{"formula": "MnS", "sg": "#166", "case": "+1.6% uniaxial strain along [0001]", "lab value": "unstrained MnS (α, Fm-3m): ordered moment 5 μB (for Mn, 4.2 K)", "xc": "PBE+rVV10L+U", "largest local magnetic moment (spin contribution) [μB]": 4.531, "total energy per atom referenced to zero strain [meV/atom]": 1.421, "uniaxial stress (tension positive) [GPa]": 1.696}
{"formula": "Zn4TeSSe2", "sg": "Pm", "xc": "AM05", "harmonic mean of the directional hole effective masses [m₀]": 0.258}
{"formula": "Cs2AgYCl6", "sg": "Fm-3m", "xc": "PBE0@PBE", "calculated Eg [eV]": 6.29}
{"formula": "ordered Cd₀.₅Zn₀.₅Se₀.₅Te₀.₅", "sg": "#156", "xc": "DFT (PBE)", "V/N [Å^3/atom]": 29.2}
{"formula": "O₄TiV", "sg": "#119", "xc": "AM05", "remark": "doubtful: it includes the strain energy of another functional's geometry", "energy relative to the P21/c phase [meV/atom]": 0.28}
{"formula": "Cu₂TaZr", "sg": "#99", "xc": "PET-OMat-S (machine-learned potential)", "formation energy [eV per atom]": 0.05}
{"formula": "Sb2O5", "sg": "P21/c", "case": "at 10 GPa", "xc": "DFT-LDA", "calculated Eg (direct) [eV]": 0.783}
{"formula": "FeNiPt₂", "sg": "#187", "xc": "revPBE", "remark": "doubtful: it includes the strain energy of another functional's geometry", "formation energy [eV per atom]": -0.08}
{"formula": "ordered Ba₀.₅Sr₀.₅F₂", "sg": "#129", "xc": "DFT (PBEsol)", "frequency of the lowest Γ-point optical mode (negative values denote imaginary frequencies) [cm-1]": 64.25, "average ε∞": 2.349, "directionally averaged long-wavelength refractive index": 1.533, "optical birefringence (extraordinary minus ordinary)": 0.003}
{"formula": "AlAsGeSe", "sg": "#123", "xc": "DFT (PBE)", "density of electronic states g(E) within roughly 0.2 eV on either side of the Fermi level [states/eV per atom]": 0.201, "average electron speed at the Fermi level [10⁵ m/s]": 9.378, "isotropic shear modulus μ (Hill approximation) [GPa]": 48.02, "Young's modulus E in the Hill approximation [GPa]": 117.2, "stiffness matrix element C11 [GPa]": 138.8, "stiffness matrix element C12 [GPa]": 50.75}
{"formula": "AlBi₂FeO₆", "sg": "#146", "xc": "mBJ", "remark": "not the ground state", "conduction-band effective mass [m₀]": 3.42}
{"formula": "Mg₂O₃Zn", "sg": "#164", "case": "-1.5% uniaxial strain along [0001], other dimensions held", "xc": "PBEsol+D3(BJ)", "remark": "without LO-TO splitting", "highest-frequency Γ mode without LO–TO splitting [cm-1]": 637}